DFT results

With rev-vdW-DF2, we obtain for the reaction ScBr* → Sc* + Br* on Al/Sc-terminated Al3Sc(111) precovered with 12.1 N per nm² (1.16 nm² cell) (remark: the layer has a lower arrangement that the search missed; the barrier may be too high, as the path starts above the reactants' lowest state; the saddle has no imaginary mode on a rigid slab; the surface itself rearranges; the layer rearranges into a higher form than its reference, and a lower one may exist; may include a further rebuilding of the surface) a Sc-Br distance in the transition state (breaking bond) of 4.22 Å and a zero-point correction to the forward barrier of -0.01 eV.